- monoclinic AgBrCl (P21/m), +1% [010] uniaxial strain: GFN1-xTB (tight binding) (remark: doubtful: it relaxed to a cell whose proportions differ from the given one's by over 8%; without LO-TO splitting) highest zone-center phonon frequency 206 cm⁻¹
- trigonal Cd3Hg3S4Se2 (P3m1): DFT (PBEsol) (remark: without LO-TO splitting) highest zone-center phonon frequency 285 cm⁻¹
- rhombohedral ordered In0.4Ga0.2Al0.4Sb (R3m), at a pressure of 1 GPa: DFT (r2SCAN) (remark: without LO-TO splitting) highest zone-center phonon frequency 328 cm⁻¹
- trigonal Mg2CdO3 (P-3m1), at a pressure of 2 GPa: DFT (r2SCAN) (remark: without LO-TO splitting) highest zone-center phonon frequency 611 cm⁻¹